First-principles data

Rb2SCl4 (I4/mmm) by r2SCAN => electronic band gap at the r2SCAN level without SOC 2.52 eV
TaTlCs₂O₄ (Imm2, no. 44) by HSE06 => theoretical smallest valence-to-conduction band separation at the same k-point 5.13 eV, theoretical energy gap including spin-orbit interaction 4.62 eV, theoretical spin-orbit-corrected direct band-gap energy 4.95 eV
SrLa2Cu2O6 (I4/mmm) by r2SCAN => shear modulus of elasticity 71.2 GPa, Young's modulus E 183 GPa, Poisson ratio (ν) 0.28, density ρ 6.65 g/cm3, bulk modulus (K) 140 GPa, universal anisotropy index A^U 0.23
Cd₂SiS₄ (I4̄2m, no. 121) by r²SCAN+rVV10 shifted to the HSE06 gap => long-wavelength index of refraction 2.23, ε_inf 4.95, 589 nm refractive index 2.32, static electronic birefringence 0.048, Δn at 589 nm 0.048, V_d 18
SnAl₂AuBa (I4mm, no. 107) by r2SCAN => Sn 5s electron count per atom (filled states) 1.4, DOS-weighted average of E − E_F over occupied Sn 5s states -7.39 eV, Sn 5p electron count per atom (filled states) 3.2, DOS-weighted average of E − E_F over occupied Sn 5p states -2.63 eV
Li₄O₃H₃Br (P2₁/m, no. 11) by r2SCAN => elastic stiffness C44 6.8 GPa, elastic stiffness C55 9.0 GPa, elastic stiffness C66 14.7 GPa, elastic stiffness C15 5.5 GPa, elastic stiffness C25 2.4 GPa, elastic stiffness C35 5.4 GPa
SiH2Se (Pnna) by r²SCAN+rVV10 => closest Si–H contact distance 1.48 angstrom, closest Si–Se contact distance 2.28 angstrom
AgNi4Se8 (F-43m) by r2SCAN => E_form -0.27 eV per atom
C21H17AsO (P21) by r²SCAN+rVV10 => ⟨V_Bader⟩(C) 11.3 Å³, ⟨V_Bader⟩(H) 6.6 Å³, ⟨V_Bader⟩(As) 23.8 Å³, ⟨V_Bader⟩(O) 14.5 Å³
C9H6AuClN3PS3 (P-1) by r²SCAN+rVV10 => electron effective mass m_e* at 19° to [011̄] 6.4 mₑ, effective electron mass at 21° to the a direction 8.1 mₑ, electron effective mass m_e* at 8° to [111] 15 mₑ
Cu3Pt3S8 (R-3m) by r2SCAN => Cu 3d electron count per atom (filled states) 9.6, DOS-weighted average of E − E_F over occupied Cu 3d states -2.54 eV, Pt 5d electron count per atom (filled states) 8.2, DOS-weighted average of E − E_F over occupied Pt 5d states -4.74 eV, S 3p electron count per atom (filled states) 4.6, DOS-weighted average of E − E_F over occupied S 3p states -4.27 eV
HfRhAu2 (P4/nmm) by r2SCAN => theoretical energy gap including spin-orbit interaction 0.00 eV